Ta3NbP4 (Pmm2) by HSE12s => electronic density of states near the Fermi level (within about 0.4 eV) 0.124 states/eV per atom
MgWRh2 (P4/mmm) by N12 => electronic density of states near the Fermi level (within about 0.4 eV) 0.625 states/eV per atom
HfMnIrRh (F-43m), neutral Hf-on-Rh antisite, 32-atom cell by DFT-r2SCAN => electronic density of states near the Fermi level (within about 0.4 eV) 0.397 states/eV per atom, spin polarization around the Fermi energy 4.77 %, total spin magnetic moment of the cell 36.48 μ_B, largest on-site spin moment 4.116 μ_B
In₂FeY₆ (P-62m, #189), Al replacing In, 1 in 6 by DFT-PBEsol (remark: doubtful: this method may have relaxed the cell to another structure than the given one) => electronic density of states near the Fermi level (within about 0.4 eV) 1.193 states/eV per atom, total spin magnetic moment of the cell 0.000 μ_B, largest on-site spin moment 0.000 μ_B
Ti₃MgC (Pm-3m, #221), Pb replacing Mg, 1 in 7 by DFT-r2SCAN => electronic density of states near the Fermi level (within about 0.4 eV) 0.586 states/eV per atom
PtTaZrGe₂ (Cm, #8) by DFT (LDA) => electronic density of states near the Fermi level (within about 0.4 eV) 0.487 states/eV per atom
Sn₃Ge₄ (P-1, #2), Tl replacing Sn (site 3 of 3), 1 in 12 by BEEF-vdW => electronic density of states near the Fermi level (within about 0.4 eV) 0.137 states/eV per atom
RhTa (Pmma, #51), Ti replacing Ta (site 1 of 2), 1 in 12 by DFT-HSE06 => electronic density of states near the Fermi level (within about 0.4 eV) 0.651 states/eV per atom
MoTiV₂S₈ (Pmm2, #25), Pb replacing vanadium (site 2 of 2), 1 in 4 by HSE06+D3(BJ) => electronic density of states near the Fermi level (within about 0.4 eV) 0.230 states/eV per atom, spin polarization around the Fermi energy 24.50 %, total spin magnetic moment of the cell 2.608 μ_B, largest on-site spin moment 1.152 μ_B
Ga₂IrZr (Cmcm, #63) by TASK => electronic density of states near the Fermi level (within about 0.4 eV) 0.367 states/eV per atom
Sn₃Ag₇Au₂ (Amm2, #38), Ga replacing Sn (next to 6 Ag and 6 Sn), 1 in 9 by r2SCAN+SOC => electronic density of states near the Fermi level (within about 0.4 eV) 0.290 states/eV per atom
Al₆ZnAg₃ (P-3m1, #164) by SCAN+rVV10 => electronic density of states near the Fermi level (within about 0.4 eV) 0.317 states/eV per atom